First-principles data

r²SCAN+rVV10 predicts that NiScAlS4 in Pnma has an average volume per atom of 18.9 A^3/atom.